r2SCAN ΔSCF on r2SCAN+rVV10 geometries run on OH-terminated amorphous SiO2 (4.1 OH nm⁻²), surface O atom (bonded to Si; accepting an H bond from N, accepting an H bond from O; 0.4 Å below the adsorbate-free surface's top heavy atom) beside reacted trimethyl(pyrrolidino)silane (turned into C7H18NSi (with H from the slab, with no bond to the surface)), 0.69 nm⁻² coverage (remark: its lab check passed, but had no case like this; one small patch, and a learned potential made the glass; the surface is metastable, as it has a lower form; other products may be lower) finished: oxygen 1s ionisation energy referred to the adsorbate-free surface's vacuum level after calibration against a single measured line = 535.77 eV, oxygen 1s core-electron binding energy shift (ΔCEBE) from the same level in the substrate = -2.43 eV, ΔBE_initial(O 1s) vs. substrate peak = -1.94 eV, final-state term of ΔEB(O 1s) relative to the substrate peak = -0.49 eV
HSE06 ΔSCF on r2SCAN+rVV10 geometries run on hydroxylated monoclinic HfO2(-111), with 2.3 terminal OH and 2.3 bridging OH per nm², surface O atom (bonded to H and Hf, and to Si of the adsorbate; 0.6 Å above the adsorbate-free surface's top heavy atom) beside reacted SiMe3Cl (split into C3H9Si (on O) and Cl (on Hf)), coverage 0.76 per nm² (remark: its lab check passed, but had no case like this; other products may be lower) finished: oxygen 1s ionisation energy referred to the adsorbate-free surface's vacuum level after calibration against a single measured line = 538.17 eV, oxygen 1s core-electron binding energy shift (ΔCEBE) from the same level in the substrate = 2.98 eV
HSE06 ΔSCF on r2SCAN+rVV10 geometries run on pristine α-Al2O3(0001), surface O atom (bonded to 5 Al; 2.1 Å below the adsorbate-free surface's top heavy atom; one of 3 alike) beside the adsorbed product of the step SiMe3Cl → SiMe3* + Cl*, 0.73 nm⁻² coverage (remark: its lab check passed, but had no case like this; the product may have lower forms) finished: oxygen 1s ionisation energy referred to the adsorbate-free surface's vacuum level after calibration against a single measured line = 535.75 eV, oxygen 1s core-electron binding energy shift (ΔCEBE) from the same level in the substrate = 0.52 eV